When Mn1 Os1 Si2 (P2₁, monoclinic) is calculated with PBEsol, the smallest first-neighbour distance of osmium is 2.370 Å and the distance from Os to its farthest first-shell neighbor is 2.866 Å.